A (100) film of Mg4Pt2Ga3 (about 14 Å thick (on the ordered crystal's own axes)) was studied in GGA-PBEsol, where its workfunction equals 3.2 eV. Within r²SCAN, a (010)-oriented surface of ScNbP [Pnma, #62] (5.3 Å thick) is found to have a workfunction of 3.5 eV. Within LDA, the (010) surface of SrAuIn [Pnma] (7.1 Å film) is found to have a workfunction of 2.9 eV. Within HSE03, a (001)-oriented surface of TaSn [P2₁3, #198] (5.4 Å thick) (remark: doubtful) is found to have a workfunction of 4.0 eV. Within r²SCAN, a (100)-oriented surface of LuAlSi [Cmcm, #63] (7.9 Å thick) is found to have a workfunction of 3.8 eV. Within r2SCAN+rVV10, a (101̄0)-oriented surface of LaRh₂NiGa₄ [R3̄m, #166] (3.6 Å thick) is found to have a workfunction of 4.0 eV. Within rVV10, a nanosheet of ordered Zr₀.₂₅Ti₀.₇₅Se₂ [R3̄m, #166] (layer count 1) is found to have a workfunction of 5.5 eV.